HSE06 with r²SCAN's spin-orbit shift run on ZrSSe on MoSTe (remark: unreliable, as it has next to no gap) finished: calculated energy gap of MoSTe = 1.490 eV, calculated energy gap of ZrSSe = 1.376 eV
HSE06 with r²SCAN's spin-orbit shift run on In2Se3-tet on CdI2 finished: calculated energy gap of CdI2 = 3.116 eV, calculated energy gap of In2Se3-tet = 1.504 eV
HSE06 with r²SCAN's spin-orbit shift run on monolayer Sb2Te3 stacked on monolayer ZrSe3 finished: calculated energy gap of ZrSe3 = 1.222 eV, calculated energy gap of Sb2Te3 = 0.718 eV
HSE06 with r²SCAN's spin-orbit shift run on monolayer MoxW1−xTe2 (x = 0.25) stacked on monolayer MoS2 finished: calculated energy gap of MoS2 = 2.074 eV, calculated energy gap of Mo0.25W0.75Te2 = 1.223 eV
HSE06 with r²SCAN's spin-orbit shift run on monolayer MoxW1−xSe2 (x = 0.75) stacked on monolayer WSe2 finished: calculated energy gap of WSe2 = 1.720 eV, calculated energy gap of Mo0.75W0.25Se2 = 1.776 eV
HSE06 with r²SCAN's spin-orbit shift run on monolayer SbI3 stacked on monolayer ZrS2 finished: calculated energy gap of ZrS2 = 1.981 eV, calculated energy gap of SbI3 = 2.416 eV
HSE06 with r²SCAN's spin-orbit shift run on monolayer WSi2N4 stacked on monolayer CdPSe3 finished: calculated energy gap of CdPSe3 = 2.368 eV, calculated energy gap of WSi2N4 = 2.730 eV
HSE06 with r²SCAN's spin-orbit shift run on monolayer MoSe2 stacked on monolayer antimonene finished: calculated energy gap of antimonene = 1.466 eV, calculated energy gap of MoSe2 = 1.795 eV